compound  system  theory  remark  result
bare (0001)-oriented ruthenium surface  surface Ru atom (bonded to 9 Ru, and to O and Ru of the adsorbate; level with the adsorbate-free surface's top heavy atom) beside intact adsorbed Ru(acac)3, surface coverage 0.63 nm⁻²  RPBE ΔSCF on r²SCAN+rVV10 geometries  its lab check passed, but had no case like this; partly dissociated, with a bond stretched by over 18%  core-level Ru 3d5/2 binding energy (from the Fermi level, calibrated to one measured line) 279.92 eV; core-level Ru 3d5/2 binding-energy shift (relative to the substrate's own line) -0.08 eV
hydroxyl-covered monoclinic ZrO2(-111) with a bridging OH density of 4.5 × 10¹⁴ cm⁻²  Ru atom (bonded to 8 C) of intact adsorbed RuCpEt(CO)2, surface coverage 0.75 nm⁻²  HSE06 ΔSCF on r²SCAN+rVV10 geometries  its lab check passed, but had no case like this; its calibration, in a metal, may not carry over; less sure for a transition metal in a compound  core-level Ru 3d5/2 binding energy (from the vacuum level of the adsorbate-free surface, calibrated to one measured line) 287.00 eV